Simulation summary

According to HSE, Y6As4PBi (C2/m) has a theoretical band gap Eg of 0.0 eV.
When Co1 Fe1 (Pm-3m) is measured, a = 2.857 Å (CsCl type) and the density is 8.23 g/cm³ (wairauite, calculated from X-ray cell). According to GGA-PBEsol, Co1 Fe1 (Pm-3m, #221) has a lattice parameter along the a axis of 2.797 Å, a calculated density of 8.707 g/cm³, a nearest-neighbor distance averaged over all atoms of 2.423 Å and a shortest nearest-neighbor distance of 2.423 Å.